Computed values

crystal	symmetry	system	functional	radial distance R of the 4 nearest P atoms from Sc [Å]	Sc–P bond-stretching force constant (4 nearest P neighbours) [eV/Å²]
zinc-blende InP	F-43m, No. 216	Sc-on-In substitution (ScIn), zero net charge	HSE06 hybrid DFT	2.56	5.9